formula, system, theory, remark, "log10(r_net / s⁻¹) per site at 150 °C, competing reactions neglected", "log10(r_net / s⁻¹) per site at 250 °C, competing reactions neglected", "log10(r_net / s⁻¹) per site at 350 °C, competing reactions neglected"
amorphous SiO₂ with 4.1 OH per 100 Å² of surface, "reaction O-H* + HfCl4 → O-HfCl3* + HCl at a full inhibitor layer of trimethoxy(propyl)silane (bound by Si(nPr)(OMe)3 + H* → SiC5H13O2* + CH4O; 2.8 per nm²), less one molecule per cell,, 1.45 nm² cell, gas at 10 Pa", transition-state theory on HSE06-D3(BJ)//r2SCAN+rVV10, not checked against measurements; an unconfirmed saddle; one patch of a glass that a learned potential made; the separated products may be too high; the slab has a lower form; with estimated vibrations, 4.2, 4.1, 4.1